According to r2SCAN, orthorhombic Ca5Au (Pnma) has a field gradient Vzz (Au) of -15.3 ×10²¹ V/m², a field gradient's asymmetry (Au) of 0.56, a quadrupole coupling size (Au) of 203 MHz and a highest NQR line (Au) of 107 MHz.
At the r2SCAN level, tetragonal CaMnPtGe2 (I-4m2) shows a field gradient Vzz (Mn) of 0.59 ×10²¹ V/m².
At the r2SCAN level, TaPt12Sn3 (P4/mmm) shows a field gradient Vzz (Ta) of -1.29 ×10²¹ V/m², a quadrupole coupling size (Ta) of 98.6 MHz and a highest NQR line (Ta) of 21.1 MHz.
According to r2SCAN, CoIr2 (I4/mmm) has a field gradient Vzz (Ir) of 5.04 ×10²¹ V/m² and a field gradient's asymmetry (Ir) of 0.00.
According to r²SCAN+rVV10, orthorhombic YAuGeTe3 (Cmcm) has a field gradient Vzz (Au) of -2.87 ×10²¹ V/m², a field gradient's asymmetry (Au) of 0.63, a quadrupole coupling size (Au) of 38.0 MHz and a highest NQR line (Au) of 20.2 MHz.
According to r2SCAN, Zr2Nb2Pt (I4/mmm) has a field gradient Vzz (Pt) of -26.3 ×10²¹ V/m² and a field gradient's asymmetry (Pt) of 0.00.
According to r2SCAN, tetragonal ScTiPt2Cu2Al2 (P-4m2) has a field gradient Vzz (Pt) of 2.40 ×10²¹ V/m², a field gradient's asymmetry (Pt) of 0.22 and a field gradient Vzz (Cu) of -0.55 ×10²¹ V/m².
At the r2SCAN level, tetragonal PdAu2O4 (P4/ncc) shows a field gradient Vzz (Au) of 8.13 ×10²¹ V/m², a field gradient's asymmetry (Au) of 0.45, a quadrupole coupling size (Au) of 107 MHz and a highest NQR line (Au) of 55.6 MHz.
At the r2SCAN level, tetragonal Zr5IrZn4 (P4/mmm) shows a field gradient Vzz (Ir) of -18.2 ×10²¹ V/m², a field gradient's asymmetry (Ir) of 0.00, a quadrupole coupling size (Ir) of 359 MHz and a highest NQR line (Ir) of 180 MHz.
At the r2SCAN level, orthorhombic Ta6Mo5Ir (Immm) shows a field gradient Vzz (Ir) of 2.68 ×10²¹ V/m², a field gradient's asymmetry (Ir) of 0.03, a quadrupole coupling size (Ir) of 52.8 MHz and a highest NQR line (Ir) of 26.4 MHz.
At the r2SCAN level, cubic Ti3IrAl2N (Fd-3m) shows a field gradient Vzz (Ir) of 7.53 ×10²¹ V/m² and a field gradient's asymmetry (Ir) of 0.00.
At the r2SCAN level, rhombohedral SrPdPt2 (R-3m) shows a field gradient Vzz (Pt) of -20.0 ×10²¹ V/m² and a field gradient's asymmetry (Pt) of 0.61.
At the r2SCAN level, La2Ir2Al3 (C2/m) shows a field gradient Vzz (Ir) of 25.0 ×10²¹ V/m² and a field gradient's asymmetry (Ir) of 0.40.
According to r2SCAN, monoclinic BaPt2Si2 (C2/c) has a field gradient Vzz (Pt) of 21.3 ×10²¹ V/m² and a field gradient's asymmetry (Pt) of 0.88.
At the r2SCAN level, Hf3NiAu2Al3 (P-62m) shows a field gradient Vzz (Au) of -18.5 ×10²¹ V/m², a field gradient's asymmetry (Au) of 0.00, a quadrupole coupling size (Au) of 244 MHz and a highest NQR line (Au) of 122 MHz.
At the r²SCAN+U+rVV10 level, triclinic HgVCl3 (P-1) shows a field gradient Vzz (Hg) of -24.6 ×10²¹ V/m², a field gradient's asymmetry (Hg) of 0.53, a quadrupole coupling size (Hg) of 230 MHz and a highest NQR line (Hg) of 120 MHz.
According to r2SCAN, tetragonal LaCeCd2As2O2 (P4mm) has a field gradient Vzz (O) of 0.39 ×10²¹ V/m², a field gradient's asymmetry (O) of 0.25, a quadrupole coupling size (O) of 0.240 MHz and a highest NQR line (O) of 0.071 MHz.
At the r²SCAN+rVV10 level, trigonal RbHgAsCl6 (P312) shows a field gradient Vzz (Hg) of 2.84 ×10²¹ V/m² and a field gradient's asymmetry (Hg) of 0.00.
At the r2SCAN level, monoclinic Sc3AuSi3 (C2/m) shows a field gradient Vzz (Au) of 15.6 ×10²¹ V/m², a field gradient's asymmetry (Au) of 0.26, a quadrupole coupling size (Au) of 206 MHz and a highest NQR line (Au) of 104 MHz.
At the r2SCAN level, trigonal La2Pd3AuSn2 (P3m1) shows a field gradient Vzz (Au) of -2.27 ×10²¹ V/m², a field gradient's asymmetry (Au) of 0.00, a quadrupole coupling size (Au) of 30.0 MHz and a highest NQR line (Au) of 15.0 MHz.
At the r2SCAN level, monoclinic Y3AuIn3 (C2/m) shows a field gradient Vzz (Au) of 15.5 ×10²¹ V/m², a field gradient's asymmetry (Au) of 0.35, a quadrupole coupling size (Au) of 205 MHz and a highest NQR line (Au) of 104 MHz.
According to r2SCAN, tetragonal HfRhPtIn (I-4m2) has a field gradient Vzz (Hf) of -4.48 ×10²¹ V/m², a quadrupole coupling size (Hf) of 365 MHz and a highest NQR line (Hf) of 78.1 MHz.
At the r²SCAN+rVV10 level, orthorhombic Tl2HgCl4 (Pbam) shows a field gradient Vzz (Hg) of -19.6 ×10²¹ V/m², a field gradient's asymmetry (Hg) of 0.44, a quadrupole coupling size (Hg) of 183 MHz and a highest NQR line (Hg) of 94.6 MHz.
According to r2SCAN, monoclinic Hf3Pd2Pt (P21/m) has a field gradient Vzz (Pt) of 29.7 ×10²¹ V/m² and a field gradient's asymmetry (Pt) of 0.10.